[HSE06] (11-20)-oriented F6InVZn surface (P312, #149), t_film = 10.7 Å: net moment = 0.22 μB per atom
[r2SCAN] CoCu4Mo2Nb6Ni3 (Fmm2, #42): net moment = 0.04 μB per atom